Computed values

With ωB97M-V//ωB97X-D3(BJ), we obtain for the gas-phase dissociative ionization e⁻ + Pt(MeCp)Me3 → PtMe3 + MeCp⁺ + 2 e⁻ (remark: not checked against measurements; a ground state's spin is unsure) a thermochemical threshold energy at 0 K of 11.26 eV.
With rev-vdW-DF2, we obtain for the reaction CH2* → CH* + H* on Ru(0001) a C-H distance in the transition state (breaking bond) of 1.50 Å, a magnitude of the transition state's imaginary frequency (rigid slab) of 726 cm-1, a net Bader charge on the adsorbate in the transition state of -0.48 e and a zero-point correction to the forward barrier of -0.07 eV.
With PBEsol with a finer k-mesh on r2SCAN+rVV10 geometries, we obtain for a shorted MIM capacitor with a wurtzite Al<sub>0.67</sub>Sc<sub>0.33</sub>N(0001) dielectric and Pt(111) electrodes (8 cation planes thick, ordered alloy with zigzag chains of the rarer cation, fcc Pt strained to fit the film, abrupt single-domain model, with Si in place of all the outermost cations at its top interface) (remark: not checked against measurements; an electrode reconstructed) an energy difference between the polarities (polarized up minus down) of 0.55 J/m².
Calculations on the aqueous cleavage of the Si-Si bond of Si(OH)F-Si on an edge of a ten-atom cage cut from silicon and capped with H, as on a (100) face (a cluster model of silicon) by HF2⁻ (3 further explicit waters, etchant at 1 mol/L, associative path) with LC-ωPBE-D3(BJ)/SMD//B3LYP-D4 (remark: this method missed its lab check) yield a Gibbs energy of the product complex relative to the separated reactants (25 °C) of -82.4 kJ/mol.
With PBE0-D3(BJ)//ωB97X-D3(BJ), we obtain for Cl atom elimination from OsOCl upon gas-phase electron capture to leave the OsO⁻ anion (remark: not checked against measurements) a thermochemical threshold energy at 0 K of 2.57 eV.
Calculations on an O atom (neighbours Zn at 1.98 Å (which has 4 O), In at 2.06 Å (5 O), Zn at 2.07 Å (4 O), In at 2.17 Å (5 O); 3.47 Å from the defect) at an O vacancy (charge +2; the missing O was bonded to 1 In and 3 Zn; nearest metals Zn at 1.7 Å, In at 2.0 Å, Zn at 2.6 Å, Zn at 3.1 Å and Zn at 3.2 Å) in amorphous In-Zn oxide (In:Zn = 1:3) (1 eV broadening, energy scale calibrated to ZnO's measured peak) with r2SCAN with a full core hole (remark: not checked against measurements; a learned potential made the glass) yield a peak cross-section of the O K-edge absorption (1st of 4 peaks) of 0.88 Mb, a peak cross-section of the O K-edge absorption (2nd of 4 peaks) of 1.02 Mb, a peak cross-section of the O K-edge absorption (3rd of 4 peaks) of 0.45 Mb and a peak cross-section of the O K-edge absorption (4th of 4 peaks) of 0.46 Mb.
Calculations on the reaction AlHF2* → AlHF* + F* on Al/Ni-terminated NiAl(110) with rev-vdW-DF2 (remark: this method puts whole depositions too far uphill) yield a reaction energy (each species adsorbed separately) of 0.88 eV.
With r2SCAN + SOC + Boltzmann transport with a constant mean free path, we obtain for Pt<sub>2</sub>YSi<sub>2</sub> (P4/nmm) (r2SCAN structure) (remark: the same calculation in r2SCAN missed its lab check) an ordinary weak-field Hall coefficient at 295 K (negative if electron-like) (field along a) of -0.579 ×10⁻¹⁰ m³/C, an ordinary weak-field Hall coefficient at 295 K (negative if electron-like) (field along c) of 0.520 ×10⁻¹⁰ m³/C and an ordinary weak-field Hall coefficient at 295 K (negative if electron-like) (averaged over directions) of -0.212 ×10⁻¹⁰ m³/C.